Simulation summary

- 1T-HfS2 (P-3m1), Gd on Hf's site: DD-RSH-CAM + a hydrogenic model with r2SCAN's band mass (remark: this method missed its lab check; 4f levels left out) acceptor ionization energy (0/-) 0.03 eV, (0/-) acceptor level below the conduction band 2.04 eV
- Cu (copper) (Fm-3m), Mg randomly substituted for Cu, c = 5.8/100 per lattice site, no phonons, direction-averaged: LDA + Kubo-Greenwood on PBEsol geometries residual resistivity ρ0 3.3 micro-ohm cm, ρ_res/c (c = defect concentration) 0.57 μΩ cm per % of sites
- P on Si's site near the interface of pseudomorphic Si0.5Ge0.5 on Si(001), Si side of interface 1, d = 3.4 Å: DFT (r2SCAN) (remark: one site in one model; shallow levels aren't counted) thermodynamically stable charge state for all Fermi levels in the Si0.5Ge0.5 gap 1 e
- amorphous HfO2 with 6.7 F per nm², F atom (bonded to Xe, and to Hf of the surface) of intact adsorbed XeF2, coverage 0.84 per nm²: PBEsol ΔSCF on r2SCAN+rVV10 geometries (remark: its lab check passed, but had no case like this; one small patch, and a learned potential made the glass; the surface is metastable, as it has a lower form; at best metastable, as a reacted form is lower; less sure, as electrons probably drifted into a level that the hole pulls down) F 1s binding energy (referenced to the vacuum level of the adsorbate-free surface, calibrated to one measured line) 691.69 eV
- a shorted capacitor of tetragonal (P4mm) BaTiO3 (001) between Pt(001) electrodes, 17 cation planes thick, ending in TiO2, fcc Pt strained to fit the film, abrupt single-domain model, with Nb in place of all the outermost cations at its top interface, polarized toward the top interface: RPBE on r2SCAN+rVV10 geometries (remark: the same calculation in HSE06 missed its lab check) EC − EF at the interface that the polarisation points away from 0.33 eV, Φn (P pointing toward the interface) 0.56 eV, EF − EV at the interface that the polarisation points away from 1.58 eV, hole SBH at the interface on the head side of the polarization vector 1.36 eV
- a-In-Ga-O (In:Ga = 1:2) containing an F_i defect, average over sites: DD-PBE0 (remark: a learned potential made the glass; not checked against measurements; a lower hop is often missed; one hop doesn't show how mobile it is) minimum hopping barrier Eb of F in charge state -1 1.10 eV
- InGaZnO4 (indium gallium zinc oxide) (P2/m), Vac_Ga-Si_Ga pair, ordered cations, spin moment of 1 μB in the -1 charge state and 0 μB in the -2 charge state, with the -1 state in a metastable geometry: hybrid DFT (HSE06) (remark: one charge is never the lowest (negative U)) ΔQ (-1/-2) 3.14 amu^½ Å, maximum displacement of any atom between the q = -1 and q = -2 geometries 0.18 Å
- Mo (molybdenum) (Im-3m), Cu_Mo + N_i defect complex, 1.92 Å pair in a 108-site cell, 4 host atoms common to both first shells, N–Mo coordination number 5: DFT (r2SCAN) closest N-Mo contact 1.98 Å